Simulation summary

| compound | space group | case | functional | remark | result | lab value |
|---|---|---|---|---|---|---|
| transfer of one hydrogen atom from adsorbed CH₂N to the Mo/N-terminated β-Mo₂N(001) surface to leave adsorbed HCN | - | - | RPBE//rev-vdW-DF2 | - | energy barrier for the surface reaction from the adsorbed initial state 0.53 eV | - |
| amorphous indium zinc oxide with an atomic In:Zn ratio of 1:2 | - | O atom (bonded to 1 In and 2 Zn; 3.12 Å from the defect) at interstitial H (charge +1; as a hydroxyl; nearest metals Zn at 2.4 Å, Zn at 2.6 Å, Zn at 2.6 Å, Zn at 2.6 Å and Zn at 2.7 Å) | DFT-r2SCAN | not checked against measurements; a learned potential made the glass; the structure isn't a minimum in HSE06; without the cell's charged background, about 0.2 eV higher per unit of positive charge; with the core hole its sign may differ | O 1s XPS binding energy shift (initial-state approximation) referenced to the mean of all O sites in the defect-free film -0.15 eV; initial-state ΔBE(O 1s) vs. the same atom without the defect -0.08 eV | - |
| hydroxylated (-111) face of monoclinic-phase HfO₂ bearing 2.3 terminal and 2.3 bridging OH groups per square nanometer | - | C atom (bonded to 2 H, C and Zn, and to Hf of the surface) of intact adsorbed ZnEt2, surface coverage 0.76 nm⁻² | HSE06 ΔSCF on r2SCAN+rVV10 geometries | not checked against measurements | core-level C 1s binding-energy shift (relative to C bonded to 2 H, C and Zn in gaseous ZnEt2) -0.74 eV | - |
| gas-phase ion-pair formation e⁻ + ZrCp2Cl2 → ZrCpCl2⁺ + Cp⁻ + e⁻ | - | - | PBE0-D3(BJ)//ωB97X-D3(BJ) | not checked against measurements | thermochemical threshold at 0 K 8.80 eV | - |
| antipolar orthorhombic (Pbca) Hf0.5Zr0.5O2 with Si on 6.25% of the cation sites | - | clamped to the polar phase's (111) plane at +3% biaxial strain, in its own lowest orientation, one quasi-random Hf15Zr15Si2O64 cell | DFT-r2SCAN | not checked against measurements | min(a_pc, b_pc, c_pc) 5.102 Å; intermediate pseudocubic lattice parameter 5.132 Å; largest pseudocubic lattice parameter 5.292 Å | - |
| InMe3 adsorbed on bare Ti(0001) | - | coverage 0.84 per nm², reacted: split into InCH3 (on Ti) and 2 × CH3 (on Ti), 2 In-C bonds opened | vdW-DF2 | the same calculation in r2SCAN+rVV10 missed its lab check; other products may be lower | reactive adsorption energy E_ads vs. gas-phase adsorbate (more negative = stronger binding) -3.89 eV | - |
| amorphous SiO2 with 4.1 OH per nm² | - | HfCl4 adsorbed on a full inhibitor layer of pivalic acid (bound by tBuCOOH + OH* → C5H9O2* + H2O; 2.8 per nm²), less one molecule per cell,, 1.45 nm² cell | transition-state theory on HSE06-D3(BJ)//r2SCAN+rVV10 | not checked against measurements; one patch of a glass that a learned potential made; the slab has a lower form; with estimated vibrations | Arrhenius activation energy for molecular desorption (250 °C) 1.30 eV; log10(k_des/s⁻¹) for molecular desorption at 150 °C 2.0; log10(k_des/s⁻¹) for molecular desorption at 250 °C 5.0; log10(k_des/s⁻¹) for molecular desorption at 350 °C 7.0 | - |
| gaseous SeH⁺ | - | triplet, cation of: selenium monohydride | B2GP-PLYP-D3(BJ)//ωB97X-D3(BJ) | the singlet is spin-contaminated, so the true gap is probably about twice this | ΔE_elec(singlet − triplet) 0.46 eV | - |
| InP (F-43m) with Be on 3.7% of the In sites (7.3×10²⁰ cm⁻³) | - | periodic array of neutral dopants, at the undoped r2SCAN+rVV10 lattice, no spin-orbit coupling | TASK on r2SCAN geometries | not checked against measurements | E_VBM − E_F (pristine host, rigid bands, equal hole concentration) 0.205 eV; rigid-band density of states at the Fermi level of the undoped host at the same hole concentration 5.5e+21 per eV per cm³ | - |
| splitting of Mo(CO)₅* into Mo(CO)₄* and CO* on the tetragonal MoSi₂(112) surface with silicon as the outermost layer | - | - | RPBE//rev-vdW-DF2 | this method puts whole depositions too far uphill | reaction energy at infinite separation of the adsorbed species 0.12 eV | - |
| Ta(NMe2)5 adsorbed on Ru(0001), with a full layer of H in fcc hollows | - | associative (non-dissociative) adsorption at 0.99 nm⁻² | rev-vdW-DF2 | not checked against measurements; at best metastable, as a reacted form is lower in r2SCAN+rVV10 | adsorbate binding energy E_b (more negative = stronger binding) -0.89 eV | - |
| amorphous InGaZnO_x (In/Ga/Zn molar ratio 4/1/1) | - | H on metal at an O vacancy holding two H (charge +2) | HSE06 on r2SCAN geometries | such values missed their lab check, which had only other elements; a learned potential made the glass; some sites include a lasting rearrangement of the glass | average absolute value of C_Q(²H) across 4 sites 0.032 MHz; smallest absolute ²H quadrupole coupling constant C_Q among 4 sites 0.018 MHz; maximum magnitude of the ²H quadrupolar coupling constant C_Q over 4 sites 0.051 MHz; spread (1 s.d.) in the absolute value of the nuclear quadrupole coupling constant C_Q of ²H among 4 sites 0.015 MHz | - |
| SiF adsorbed on Si/Ti-terminated C54-TiSi2(131) (axes a < b < c) | - | - | r2SCAN+rVV10//rev-vdW-DF2 | the same calculation in rev-vdW-DF2 missed its lab check; some starts fell apart, so it may be short-lived | ΔE_form with HF, SiH₄ and H₂ gases as the energy reference -2.06 eV | - |
| rhenium cluster (n = 4) on a monolayer WSe₂ support | - | most stable configuration found, no reaction with the surface | rev-vdW-DF2 | the same calculation in r2SCAN+rVV10 missed its lab check; rests on an intact structure that is metastable against reacting with the surface | E_b/n relative to isolated adatoms (positive = attractive) 3.17 eV; E_(N−1) + E_1 − E_N (adsorbed clusters and isolated adatom) 4.47 eV; dissociation energy into adsorbed 2-atom and 2-atom clusters 4.48 eV | - |
| bcc Mo(110) / D513 Pd2Al3(11-20) junction | - | bottom-to-top order, 11:2 surface-cell match, maximum strain 0.6%, 8° twist between close-packed rows of successive crystals | LAK + Landauer transport | the same calculation in r2SCAN missed its lab check on sharp joins of pure metals; an idealized interface | RA 2.44 fΩ m²; average electron reflection coefficient, incident from the bottom Mo 76.8 %; average electron reflection probability on incidence from the upper Pd₂Al₃ 50.5 %; Landauer conductance per unit area 0.2607 ×10¹⁵ S/m² | - |
| MeCp/Ir(211) adlayer | - | simulation cell of 1.82 nm² in the surface plane | r2SCAN+rVV10//rev-vdW-DF2 | not checked against measurements; a forced packing, past saturation | average formation energy per adsorbate with respect to CH₄ and H₂ gases, 3.8 adsorbates/nm² 5.55 eV; average formation energy per adsorbate with respect to CH₄ and H₂ gases, 4.4 adsorbates/nm² 6.36 eV | - |
| ZrSi2 | Cmcm | (130) surface, outer planes as cut: Si/Si/ZrSi/Si at depths of 0.0/1.5/1.7/2.7 Å, axes: 3.7 × 14.8 × 3.7 Å | optB88-vdW//rev-vdW-DF2 | not checked against measurements; the surface reconstructs far from this termination | work function 4.5 eV | ZrSi2 (Cmcm): work function 3.95 eV |
| wurtzite ZnO (10-10) slab model (space group P63mc, 6 cation layers, no substrate) | - | (2×1) surface cell, 1 extra O in peroxide form per face per 34 Å² | r2SCAN+rVV10 | not checked against measurements | effective co-ordination number of cation layer 1, counting inwards from each face and averaging the two 3.5; effective co-ordination number of cation layer 2, counting inwards from each face and averaging the two 4.0; effective co-ordination number of cation layer 3, counting inwards from each face and averaging the two 4.0 | - |
| the reaction SiCl2I2* → SiCl2I* + I* on Si-terminated IrSi(011) (axes b < a < c) | - | - | r2SCAN+rVV10//rev-vdW-DF2 | the same calculation in rev-vdW-DF2 missed its lab check; DFT didn't follow the whole path | energy barrier for the surface reaction from the adsorbed initial state 0.15 eV; apparent activation energy relative to the gas-phase reactant -0.73 eV | - |
| amorphous Al2O3 with 7.2 OH per nm² | - | reaction O-H* + AlMe2(OiPr) → O-AlMe(OiPr)* + CH4 (AlMe2(OiPr) = isopropoxodimethylaluminium) at a full inhibitor layer of (dimethylamino)trimethylsilane (bound by SiMe3(NMe2) + H* → SiC3H9* + C2H7N; 2.7 per nm²), less one molecule per cell,, 1.11 nm² cell | rev-vdW-DF2//r2SCAN+rVV10 | not checked against measurements; one patch of a glass that a learned potential made; the slab has a lower form | ΔE_TS (vs. separated reactants) -1.46 eV; energy barrier with respect to the adsorbed state 0.68 eV; ΔE_TS, inhibited minus uninhibited surface, each at its best site 0.14 eV; energy change of reaction from isolated reactants to adsorbed products -2.34 eV; reaction energy to the fully separated products, referenced to the separated reactants -3.35 eV | - |
| gas-phase ion-pair formation e⁻ + MgCl(NEt2) → Mg(NEt2)⁺ (rearranged) + Cl⁻ + e⁻ | - | - | PBE0-D3(BJ)//ωB97X-D3(BJ) | not checked against measurements | thermochemical threshold at 0 K 7.90 eV | - |
| nickel monosilicide | No. 62 | freestanding (010) thin film (t = 1.17 nm), 7 atomic layers thick, top surface covered by an ordered nitrogen overlayer at 3.5 atoms nm⁻², T = 300 K, current ∥ [100], from atomic-sphere projections | DFT-r2SCAN | - | G_ads/G_total (ballistic, adsorbed N) 1.1 %; G_layer/G_total (ballistic, layer 1 from the top, Ni/Si) 11.8 %; G_layer/G_total (ballistic, layer 2 from the top, Ni/Si) 12.4 %; G_layer/G_total (ballistic, layer 3 from the top, Ni/Si) 13.4 %; G_layer/G_total (ballistic, layer 4 from the top, Ni/Si) 12.7 %; G_layer/G_total (ballistic, layer 5 from the top, Ni/Si) 13.6 % | - |
| the product complex of the gas-phase reaction MoOF4 + Si(NH2)4 → MoO(NH2)F3 + SiF(NH2)3 | - | singlet; second reactant: a molecular model of an amino group; surface modeled: silicon nitride | PW6B95-D3(BJ)//ωB97X-D3(BJ) | not checked against measurements | ΔH(298 K) relative to separated reactants -141.8 kJ mol⁻¹ | - |
| lithium niobate | No. 161 | LiNbO₃ prototype, [10-1-1] tensile loading, all other stresses zero | DFT-r2SCAN | - | volumetric strain at a tensile strain of 11.2% 6.9 %; volumetric strain at a tensile strain of 12.5% 8.1 % | - |
| low-density a-InGaZnO₄ (ρ = 5.53 g/cm³) | - | O atom (bonded to 3 Ga; 3.93 Å from the defect) at an O vacancy (charge +2; the missing O was bonded to 1 Ga and 2 Zn; nearest metals Zn at 2.2 Å, Ga at 2.3 Å, Zn at 2.5 Å, Zn at 3.1 Å and Ga at 3.7 Å) | HSE06 on r2SCAN geometries | such values missed their lab check; a learned potential made the glass | ¹⁷O QCC (C_Q) 4.77 MHz | - |
| P in place of Cu at the Σ = 5 (310) symmetric tilt grain boundary (tilt axis [001]) in θ-CuAl₂ | - | solute coverage of one atom per 0.91 nm² | DFT-r2SCAN | not checked against measurements | ΔW_sep per solute atom (Rice-Wang), solute at the most stable site of either fracture surface, negative for embrittlement -0.95 eV; change in work of separation per unit area (solute at its most stable site on either fracture surface) -0.17 J m⁻²; ΔE_seg,surf vs substitutional site in bulk CuAl₂, most stable site on either fracture surface, negative if bound -1.41 eV | - |
| ZnO in the flat-layer P6_3/mmc-type hexagonal structure (planarity imposed), 66.7% of cation sites occupied by Mg | - | epitaxially strained to the (0001) plane of the wurtzite phase at +1% biaxial strain, single Mg₃₂Zn₁₆O₄₈ SQS | r2SCAN+rVV10 | - | effective number of nearest neighbors of Mg 4.2; average length of bonds to Mg 1.949 Å; effective number of nearest neighbors of Zn 3.8; average length of bonds to Zn 1.938 Å; effective number of nearest neighbors of O 4.0; average length of bonds to O 1.946 Å | - |
| slab model of the antipolar orthorhombic Pbca ZrO₂ (011) surface (free-standing, 8 cation layers) | - | Miller indices referred to a 10.1 × 5.3 × 5.1 Å cell, clean surface | PBEsol on r2SCAN+rVV10 geometries | not checked against measurements | E_surf (mean of both faces) 1.6 J m⁻²; relative energy with the bulk monoclinic (P21/c) phase set to zero 507.1 meV per cation; energy of the parent bulk crystal relative to the bulk monoclinic (P21/c) phase 41.0 meV per cation; vacuum-level difference ΔE_vac between the two sides (absolute value) 0.00 eV | - |
| *CH₃CH(CH₃)OH → *CH₃C(CH₃)OH + *H over Rh(111) | - | - | harmonic transition-state theory on optB88-vdW//rev-vdW-DF2 | the same calculation in rev-vdW-DF2 missed its lab check on barriers | log10 k_f(200 °C) in s⁻¹ 4.7; log10 k_f(300 °C) in s⁻¹ 6.1; log10 k_f(400 °C) in s⁻¹ 7.1; log10 of the reverse rate coefficient in s⁻¹ per surface site at 300 °C, for unit coverages of the reacting species 5.6; log₁₀ of the surface reaction probability per collision from the gas phase at 300 °C -3.0 | - |
| nitrogen substituting for oxygen in amorphous indium gallium zinc oxide (In:Ga:Zn = 1:4:1) | - | on the O site with neighbors Zn (1.96 Å), Zn (1.98 Å), Ga (2.02 Å) and In (2.17 Å) in the pristine host | HISS | a learned potential made the glass; not checked against measurements, and a related check on crystals missed; one site in one model | energy of reaction of ½N₂ with the oxygen vacancy of charge 0 to give a filled site of charge -1 (Fermi level at the bottom of the conduction band, negative if energetically favourable) -1.02 eV; energy of reaction of ½N₂ with the oxygen vacancy of charge +2 to give a filled site of charge -1 (Fermi level at the bottom of the conduction band, negative if energetically favourable) -2.14 eV | - |
| 4H-SiC | P63mc | Si on C's site next to interstitial O, 4H polytype, charge +2, C1 symmetry, local vibrational mode: the 4th highest of 5, mostly of atoms other than the defect's O and Si, in a phonon gap | DFT-r2SCAN | - | squared amplitude of the normalized mass-weighted eigenvector on a C atom 2.04 Å from the defect Si 0.54; squared amplitude of the normalized mass-weighted eigenvector on a C atom close to the defect 0.05; squared amplitude of the normalized mass-weighted eigenvector on a C atom 2.32 Å from the defect Si 0.04; fraction of the mode's kinetic energy localized on the defect's Si atom 0.04; modal kinetic energy fraction (one Si at 2.10 Å from the defect Si) 0.03 | - |
| amorphous InGaZnO_x (In/Ga/Zn molar ratio 5/1/6) | - | In atom (bonded to 5 O and 1 H; to 6 O without the defect; 2.08 Å from the defect) at an O vacancy holding two H (charge 0; as two H on metals; the missing O was bonded to 3 In; nearest metals In at 2.0 Å, In at 2.4 Å, In at 2.5 Å, In at 2.6 Å and In at 3.1 Å) | DFT-r2SCAN | such values missed their lab check, which had only other elements; a learned potential made the glass; includes a lasting rearrangement of the glass | C_Q (e²qQ/h) of ¹¹⁵In 245 MHz; asymmetry η_Q of the quadrupole coupling tensor 0.69 | - |